First-principles data

We ran HSE06 on r2SCAN geometries on a Ga atom (bonded to 4 O; 3.54 Å from the defect) at an O vacancy holding one H (charge -1; as H on metal; the missing O was bonded to 2 In and 2 Zn; nearest metals In at 1.7 Å, In at 2.1 Å, Zn at 2.3 Å, Zn at 2.3 Å and In at 3.2 Å) in a-InGaZnO (In:Ga:Zn = 4:2:3) (remark: such values missed their lab check; a learned potential made the glass; metals trap two of the electrons, and in HSE06 such forms are almost never as stable as charge +1) and found that its ⁷¹Ga quadrupole coupling constant (C_Q) is 16.5 MHz.

We ran r2SCAN+rVV10 on an O atom (in ClOV; bonded to V; accepting an H bond from O) of the adsorbed product of the step O-VOCl2* + H → O-VOCl* + HCl (earlier: VOCl3 binds at O-H and loses Cl as HCl) on (101)-oriented α-cristobalite SiO2 with a single-silanol surface concentration of 4.9 × 10¹⁴ cm⁻² (coverage 0.61 × 10¹⁴ cm⁻²) (remark: the product may have lower forms) and found that its r(O-V) is 1.59 Å, its length of the hydrogen bond accepted from oxygen, measured between H and the acceptor is 1.72 Å and its height h above the top non-H atom of the adsorbate-free slab is 1.3 Å.

When a complex of gallium replacing aluminum and oxygen replacing nitrogen (Ga_Al–O_N) in AlN (charge 0, spin 1/2, about Cs symmetry, nucleus: Al with 4 N at 1.87 to 1.90 Å, 6.27 Å from the atom with the most spin, mean of 2 alike) is calculated with r2SCAN on HSE06 geometries (remark: this charge is never the stable one; rough, as it's sensitive to the k-mesh; the isotropic part lacks core polarization), the isotropic component of the aluminum-27 hyperfine interaction is 8.57 MHz and the ²⁷Al anisotropic hyperfine constant b (A∥ = a + 2b) is -0.13 MHz.

When an O atom (bonded to 1 Ga and 3 Zn; 3.03 Å from the defect) at an O vacancy holding two H (charge +2; as one H on metal and a hydroxyl; the missing O was bonded to 2 Ga and 1 Zn; nearest metals Ga at 1.9 Å, Ga at 1.9 Å, Ga at 3.5 Å, Zn at 3.8 Å and Ga at 3.8 Å) in amorphous Ga-Zn-O with Ga:Zn = 1:1 is calculated with LAK on r2SCAN geometries (remark: such values missed their lab check; a learned potential made the glass; includes a lasting rearrangement of the glass), the C_Q (e²qQ/h) of ¹⁷O is 2.35 MHz.

We ran RPBE//r2SCAN+rVV10 on the reaction N-H* + N-InMe2* → (N)2InMe* + CH4 (later ligand exchange; following N-H* + InMe3 → N-InMe2* + CH4; the grafted In is bonded to one N and two NH2 of the surface) on β-Si3N4(0001) (NH2: 6.0/nm², NH: 6.0/nm²) (1.50 nm² supercell) (remark: r2SCAN+rVV10 missed its lab check on barriers) and found that its activation energy E_a is 1.23 eV and its reverse activation barrier E_a,r with respect to the adsorbed products is 2.07 eV.

We ran PBEsol (partly with r2SCAN force constants) + T-matrix and Boltzmann transport on interstitial iron (Fe_i) in InN (defects with charge +2 and 4 unpaired electrons, no phonon scattering by free carriers, mean over crystal directions) (remark: the same calculation in r2SCAN missed its lab check on dopants that give free carriers; the defect's scattering is probably a little low; leaves out scattering by the defect's spin or reorientation; the host's gap nearly or wholly closes in this functional) and found that its k_L (300 K, defect conc. 1e17 cm⁻³) is 112 W m⁻¹ K⁻¹, its phononic thermal conductivity at 300 K with 1 × 10¹⁸ defects per cubic centimeter is 109 W m⁻¹ K⁻¹, its lattice thermal conductivity κ_l (300 K, 1e19 defects/cm³) is 91.7 W m⁻¹ K⁻¹, its κ_ph (T = 300 K, N_def = 1 × 10²⁰ cm⁻³) is 50.9 W m⁻¹ K⁻¹ and its k_L (300 K, defect conc. 1e21 cm⁻³) is 20.7 W m⁻¹ K⁻¹.

When one HF molecule in borosilicate glass with four B to 15 Si (modelled as Si30B8O72) (at one cell's bottleneck, in a ring of 6 Si, 2 B and 8 O atoms, centred 2.03 Å from the nearest atom of the undisturbed glass, closest contact H to O 1.54 Å) is calculated with transition-state theory on r2SCAN+rVV10 (remark: not checked against measurements; the glass is a bond-switching model; may hold only below about 10^3 Pa; uncertain by an order of magnitude or more; a real film may be far more permeable), the log10 of that cell's dilute-gas permeability in mol/(m s Pa) at 25 °C is -17.7.

When a complex of one oxygen vacancy and 2 hydrogen atoms near the interface of amorphous Al2O3 with the β-Ga2O3(-201) substrate (3.1 Å into the a-Al2O3 from interface 1) is calculated with r²SCAN (remark: one site in one model; a lower structure may be missing; the passivant doesn't stay bonded at the defect; its depth differs with its charge; not checked against measurements), the binding energy (positive if bound) relative to 2 free H atoms (Fermi level at the VBM of β-Ga2O3) is 8.99 eV and the binding energy (positive if bound) relative to 2 free H atoms (Fermi level at mid-gap of β-Ga2O3) is 5.97 eV.